Simulation summary

1. H₃C–SnH₃ bond insertion by SiH₂: CCSD(T) at the basis limit ΔE‡ for insertion 17.44 kJ mol⁻¹, ΔE_r -261.75 kJ mol⁻¹, triplet energy of the inserting species relative to its singlet 92.14 kJ mol⁻¹